Q: What does DFT (r2SCAN) give for a neutral Pd interstitial (Pd(i)) in Au1 Ba2 Pd3 Sn4 in #115 (30-atom cell, from the pure elements)?
A: The defect formation energy is 0.3 eV.

Task: estimate the r2SCAN+SOC result for a neutral Cu-on-Ti antisite in HfTiCu2Ge4 in P4mm (32-atom cell, from the pure elements) (remark: doubtful: it includes the strain energy of another functional's geometry).
Answer: defect formation energy 3.2 eV

Q: What does PET-MAD-S 1.6 (machine-learned potential) give for Cd3 Se4 Sn1 in #121?
A: The elastic constant C11 is 51.18 GPa, the elastic constant C12 is 40.70 GPa, the elastic constant C13 is 40.71 GPa, the elastic constant C33 is 49.00 GPa, the elastic constant C44 is -11.40 GPa and the highest zone-centre vibration of the computed cell is 172.9 cm⁻¹.

Task: estimate the OFR2 result for Ta2Nb2Ru in I4/mmm.
Answer: density of states within about 0.4 eV of the Fermi level 0.651 states/eV per atom